Computed values

MnFe2Ni3 intermetallic (Pmmm, No. 47)
functional: DFT (PBEsol)
electronic DOS in a window of about ±0.2 eV centered on the Fermi energy: 1.082 states/eV per atom
spin polarisation in the vicinity of the Fermi level: 27.60 %
highest spin moment of any atom: 2.432 Bohr magnetons

DyPtBi (F-43m)
functional: DFT (PBE)
electronic DOS in a window of about ±0.2 eV centered on the Fermi energy: 2.683 states/eV per atom
average vF: 0.571 10⁵ m/s
spin polarisation in the vicinity of the Fermi level: -91.56 %
highest spin moment of any atom: 4.743 Bohr magnetons
Hill shear modulus: 30.09 GPa
VRH Young's modulus: 79.68 GPa